formula, space group, system, functional, work function Φ [eV]
(110) ordered Ta0.5Nb0.5Ru surface, P4/mmm, 4.3 Å slab, LDA, 4.25